We ran r2SCAN+rVV10 on the reaction O-[C10H23Si]* + MoO2Cl2 → O-MoOCl2(O[C10H23Si])* at a full inhibitor layer of (dimethylamino)dimethyl(octyl)silane (bound by SiMe2(nOct)(NMe2) + H* → SiC10H23* + C2H7N; 2.7 per nm²) on amorphous Al₂O₃ surface with an OH density of 7.2 nm⁻² (1.11 nm² cell) (remark: an unconfirmed saddle; one patch of a glass that a learned potential made; the slab has a lower form) and found that its Bader charge on the reacting Si atom in the transition state is 2.98 e and its Bader charge on the reacting Mo atom in the transition state is 2.56 e.

We ran r2SCAN+rVV10 on the reaction SiH3(NSi2H6) → SiH3* + NSi2H6* at a full inhibitor layer of aniline (bound by aniline → C6H6N* + ½ H2; 5.4 per nm²), less one molecule per cell, on clean Cu(111) surface (1.48 nm² cell) (remark: the inhibitors move aside, over an unknown barrier) and found that its Bader charge on the reacting Si atom in the transition state is 2.85 e and its Bader charge on the reacting N atom in the transition state is -2.19 e.

When the reaction O-[C5H10F3Si]* + MoO2Cl2 → O-MoOCl2(O[C5H10F3Si])* at a full inhibitor layer of (dimethylamino)dimethyl(3,3,3-trifluoropropyl)silane (bound by SiMe2(C2H4CF3)(NMe2) + H* → SiC5H10F3* + C2H7N; 2.1 per nm²), less one molecule per cell, on amorphous SiO₂ surface with an OH density of 4.1 nm⁻² (1.45 nm² cell) is calculated with r2SCAN+rVV10 (remark: one patch of a glass that a learned potential made; the slab has a lower form), the Bader charge on the reacting Si atom in the transition state is 3.00 e and the Bader charge on the reacting Mo atom in the transition state is 2.55 e.

When the reaction Si2Cl6 → Si(SiCl3)Cl2* + Cl* at a full inhibitor layer of aniline (bound by aniline → C6H6N* + ½ H2; 2.7 per nm²), less one molecule per cell, on clean W(110) surface (1.48 nm² cell) is calculated with r2SCAN+rVV10 (remark: other bonds change too), the Bader charge on the reacting Si atom in the transition state is 0.51 e and the Bader charge on the reacting Cl atom in the transition state is -0.63 e.

When the reaction C4H11O3Si* + H2 → Si(nBu)(OH)3 + H* at a full inhibitor layer of butyltrihydroxysilane (bound by Si(nBu)(OH)3 + NH2* → SiC4H11O3* + NH3; 3.4 per nm²) on amorphous Si₃N₄ film surface with NH₂ and NH site densities of 4.3 and 4.3 nm⁻², respectively (1.16 nm² cell) is calculated with r2SCAN+rVV10 (remark: one patch of a glass that a learned potential made; the slab has a lower form), the Bader charge on the reacting Si atom in the transition state is 3.15 e and the Bader charge on the reacting O atom in the transition state is -1.55 e.

We ran r2SCAN+rVV10 on the reaction C3H9Si* + H2O → C3H10OSi + H* at a full inhibitor layer of (dimethylamino)trimethylsilane (bound by SiMe3(NMe2) + H* → SiC3H9* + C2H7N; 2.5 per nm²) on disordered RuO2 layer on Ru(0001), with 3.8 OH per nm² (a model of ruthenium's native oxide) (1.57 nm² cell) (remark: one patch of a glass that a learned potential made) and found that its Bader charge on the reacting Si atom in the transition state is 3.00 e and its Bader charge on the reacting H atom in the transition state is 0.63 e.

We ran r2SCAN+rVV10 on the reaction [C4H9S]* + MoCl5 → Cl* + [C4H9S]MoCl4 at a full inhibitor layer of butanethiol (bound by BuSH → C4H9S* + H*; 3.6 per nm²) on bare CoSi2(111), ending in a Si-Co-Si trilayer (1.10 nm² cell) and found that its Bader charge on the reacting Si atom in the transition state is 0.87 e, its Bader charge on the reacting S atom in the transition state is -0.67 e, its Bader charge on the reacting Mo atom in the transition state is 1.68 e and its Bader charge on the reacting Cl atom in the transition state is -0.69 e.

We ran r2SCAN+rVV10 on the reaction C4H12NSi* → CH3* + C3H9NSi* at a full inhibitor layer of bis(dimethylamino)dimethylsilane (bound by SiMe2(NMe2)2 → SiC4H12N* + C2H6N*; 1.3 per nm²) on distorted cubic TaN(100), bare (1.54 nm² cell) (remark: a structure isn't fully relaxed; the ideal slab's distortion is peculiar to this cell) and found that its Bader charge on the reacting Si atom in the transition state is 2.44 e, its Bader charge on the reacting C atom in the transition state is -0.49 e and its Bader charge on the reacting N atom in the transition state is -1.45 e.

We ran r2SCAN+rVV10 on the reaction C8H20NSi* → CH2* + C7H18NSi* at a full inhibitor layer of butyl(dimethylamino)dimethylsilane (bound by SiMe2(nBu)(NMe2) → SiC8H20N* + ½ H2; 2.0 per nm²) on clean Mo(110) surface (1.54 nm² cell) (remark: an unconfirmed saddle) and found that its Bader charge on the reacting Si atom in the transition state is 2.66 e, its Bader charge on the reacting C atom in the transition state is -1.26 e and its Bader charge on the reacting N atom in the transition state is -1.45 e.

When the reaction C12H28NSi* → CH3* + C11H25NSi* at a full inhibitor layer of (dimethylamino)dimethyl(octyl)silane (bound by SiMe2(nOct)(NMe2) → SiC12H28N* + ½ H2; 1.1 per nm²) on TiN(100) (clean surface) (1.78 nm² cell) is calculated with r2SCAN+rVV10 (remark: the saddle may be that of another motion), the Bader charge on the reacting Si atom in the transition state is 1.96 e, the Bader charge on the reacting C atom in the transition state is -0.39 e and the Bader charge on the reacting N atom in the transition state is -1.45 e.

When the reaction SiC5H14N* → SiC4H12N* + CH* + H* at a full inhibitor layer of (dimethylamino)trimethylsilane (bound by SiMe3(NMe2) → SiC5H14N* + ½ H2; 1.9 per nm²) on clean Ir(111) surface (1.59 nm² cell) is calculated with r2SCAN+rVV10, the Bader charge on the reacting Si atom in the transition state is 2.87 e, the Bader charge on the reacting C atom in the transition state is -0.92 e and the Bader charge on the reacting N atom in the transition state is -1.33 e.